At the r²SCAN+rVV10 level, oxygen-deficient Ga-doped rutile TiO2 (2 Ti-site Ga and 1 O vacancy in 8 f.u.) (lowest arrangement found, (101) film clamped to the lattice of SnO2, space group P1, the ideal rutile cell's axes) (remark: not checked against measurements; for one orientation of the dopants; the cell is polar, so this may be a frozen ferroelectric's response; undoped rutile TiO2 comes out much too soft; includes local shifts around the defects) shows an ionic dipole moment per unit volume from formal charges of 20.7 μC cm⁻².
According to r²SCAN+rVV10, a β-Ga2O3(100) slab in vacuum (3 cation layers, bulk space group C2/m) (indexed on a 12.2 × 3.0 × 5.8 Å cell, bare) (remark: not checked against measurements) has an average net cation charge from Bader analysis in cation layer 1, counted from the termination with the higher vacuum level of 1.91 e, an average net cation charge from Bader analysis in cation layer 2, counted from the termination with the higher vacuum level of 1.96 e and an average net cation charge from Bader analysis in cation layer 3, counted from the termination with the higher vacuum level of 1.92 e.